Compound & Space group & System & observed & Method & Remark & Result \\
\hline
BaCaAsH & P6$_3$mc, #186 & using the BaCaPH cell parameters & - & MACE-MPA-0 (machine-learned potential) & - & elastic constant C44 27.44 GPa; Poisson's ratio (Hill average) 0.299; longitudinal speed of sound in a polycrystal 4.204 km/s; transverse speed of sound in a polycrystal 2.250 km/s; elastic Debye temperature 250.7 K \\
BaRh3Zn2 & P6/mmm & - & - & DFT-HSE06 & without LO-TO splitting & highest zone-center phonon 261 cm-1 \\
Ga$_8$NAs$_4$Sb$_3$ & R3m, #160 & - & - & vdW-DF3-opt2 & doubtful: it includes the strain energy of another functional's geometry & formation energy -0.1 eV/atom \\
dicobalt boride & I4/mcm, #140 & at 7.5 GPa & Co2B (Al2Cu type, I4/mcm) at ambient pressure: saturation moment per atom 0.507 μB (bulk magnetic measurements) & HSE12s & doubtful: it relaxed to a cell whose proportions differ from the given one's by over 8% & magnetic moment 1.3 μB/atom \\